With r²SCAN, we obtain for Bi$_{4}$TaO$_{8}$Cl (P4/mmm) a theoretical least direct gap with spin-orbit coupling of 1.90 eV.